DFT results

## amorphous InGaZnO4 surface with 6.9 OH groups per square nanometer, reaction OH* + H2O2 → OOH* + H2O (surface group's replacement), 1.16 nm² supercell
rev-vdW-DF2//r²SCAN+rVV10 results
remark: not checked against measurements; a higher saddle may lie on the way; one patch of a glass that a learned potential made
activation energy from the adsorbed state: 0.58 eV
ΔE‡ relative to separated reactants: -0.53 eV
backward activation energy from the adsorbed product complex: 0.27 eV
overall barrier E_b (biggest climb from any state to a downstream state, up to and including desorption): 1.09 eV